gas-phase ligand exchange Mo((CH3)3CN)2(N(CH3)2)2 + SiH2Cl2 → MoH((CH3)3CN)2(N(CH3)2) + SiHCl2N(CH3)2 / PBE0-D3(BJ)//ωB97X-D3(BJ) (remark: not checked against measurements) / activation enthalpy at 298 K (from separated reactants, singlet path): -15.7 kJ/mol
m-O₂Zr, vanadium incorporated on the Zr sublattice, M_tot = 0 μ_B at q = +1, M_tot = 1 μ_B at q = 0 / HSE06 hybrid DFT (remark: the host also self-traps holes; such values missed their lab check) / emission width at 0 K (hole capture at charge 0): 0.48 eV
non-polar orthorhombic (Pbcn) HfO2 with La on 6.25% of the cation sites and compensating vacancies on 1.56% of the O sites, clamped to the polar phase's (001) plane at -2% biaxial strain, in its own lowest orientation, one quasi-random Hf30La2O63 cell / r²SCAN+rVV10 / volume per cation site: 36.28 Å³ / mean in-plane stress (positive if tensile): -2.9 GPa
Pd_5 on clean rutile TiO₂(110), lowest-energy flat-lying configuration / r²SCAN+rVV10 (remark: depends on the slab's thickness) / shortest Pd-Pd distance within the cluster: 2.47 Å / shortest distance to a surface O atom: 2.15 Å / net Bader charge on the cluster: 0.59 e / net Hirshfeld spin moment on the cluster: 0.0 μB / adhesion energy against the free cluster frozen in this shape (positive if bound): 5.69 eV
bixbyite In2O3 (Ia-3), Ga on In's site next to interstitial O, in its lowest form at each charge / HSE06 hybrid DFT (remark: not checked against measurements) / relaxation volume (charge +1, Fermi level at the valence band top): 1.6 Å³ / relaxation volume (charge +1, Fermi level at the conduction band bottom): 7.5 Å³
InP, Mn incorporated on the In sublattice (Mn_In), charge -1, spin 5/2, about Td symmetry, nucleus: P with 4 In at 2.56 Å, 10.55 Å from the atom with the most spin, mean of 12 alike / PBEsol on HSE06 geometries (remark: the isotropic part lacks core polarization; in a test radical the isotropic part was over 25% off the all-electron value) / isotropic ³¹P hyperfine coupling a: 1.35 MHz / axial ³¹P hyperfine coupling b (A∥ = a + 2b): 0.11 MHz
the gas-phase ligand exchange PtH(MeCp)(CH3)2 + AlH3 → PtH2(MeCp)(CH3) + AlH2(CH3) / transition-state theory with Eckart tunneling on PW6B95-D3(BJ)//ωB97X-D3(BJ) (remark: not checked against measurements) / log10 of the rate constant in cm³ molecule⁻¹ s⁻¹ (100 °C, high-pressure limit): -17.3 / log10 of the rate constant in cm³ molecule⁻¹ s⁻¹ (200 °C, high-pressure limit): -16.6 / log10 of the rate constant in cm³ molecule⁻¹ s⁻¹ (300 °C, high-pressure limit): -16.1 / log10 of the rate constant in cm³ molecule⁻¹ s⁻¹ (400 °C, high-pressure limit): -15.8
hydroxylated ZnO(101̄0) (wurtzite) with 3.0 terminal OH, 3.0 bridging OH and 3.0 H₂O per square nanometre, reaction O-H* + WF6 → O-WF5* + HF (first ligand exchange), 1.34 nm² slab cell / RPBE//r²SCAN+rVV10 (remark: not checked against measurements) / reaction energy (from the separated reactants to the separated products, at the best site found): -0.29 eV
corundum (Al₂O₃), Ca–Ca defect pair (Ca_Al–Ca_Al), charge -1, spin 1/2, about C1 symmetry, nucleus: Ca with 6 O at 2.05 to 2.40 Å, part of the defect, 2.22 Å from the atom with the most spin / DD-PBE0 on HSE06 geometries / quadrupole coupling eQVzz/h of ⁴³Ca: -5.50 MHz / net spin on the atom (in its Voronoi cell): -0.006 electrons
reaction Ir(MeCp)(cod)* → Ir(cyclo[CCH2CH2CHCHCH2CH2CH])(MeCp)* + H* on Ir(211) precovered with 7.7 O per nm², 1.82 nm² cell, cod: 1,5-cyclooctadiene / harmonic transition-state theory on optB88-vdW//rev-vdW-DF2 (remark: the same calculation in rev-vdW-DF2 missed its lab check on clean surfaces' barriers; an adsorbed state may be short-lived; may be too fast, as any rise to the separated fragments isn't counted) / log10 of the forward rate constant in s⁻¹ (200 °C): -15.3 / log10 of the forward rate constant in s⁻¹ (300 °C): -11.0 / log10 of the forward rate constant in s⁻¹ (400 °C): -8.0
reaction Ru(EtCp)(dmpd)* → Ru(dmpd)* + (EtCp)* on Ru(10-15) precovered with 5.9 NH per nm², 1.69 nm² cell, dmpd: 2,4-dimethylpentadienyl / rev-vdW-DF2 (remark: this method missed its lab check on clean surfaces' barriers; the barrier may be far too high, as the path may not begin at the reactant's lowest pose; the saddle has no imaginary mode on a rigid slab; the layer rearranges into a higher form than its reference, and a lower one may exist; the search may have missed a lower arrangement of the layer; the clean surface's value is doubtful; it binds differently on the clean surface) / energy of the transition state less that on the clean surface, both relative to the gas: 2.57 eV
inward hopping of H at the Rh (100) facet, H overlayer of areal density 15.5 nm⁻² (9 atoms per cell), most weakly held atom penetrating from its optimal site on the surface to its optimal site no more than 2.15 Å beneath it, remainder left adsorbed / rev-vdW-DF2 (remark: not checked against measurements) / overall barrier (without zero-point energy): 0.89 eV / zero-point correction to the barrier: -0.01 eV / rate prefactor (300 °C): 8.5e+12 s⁻¹